Simulation summary

1. ZrNbN2 [P-3m1, No. 164]: DFT (PBE) density ρ 7.707 g cm⁻³, ⟨d_NN⟩ 2.244 Å, length of lattice vector a 3.193 Å, lattice constant c 15.53 Å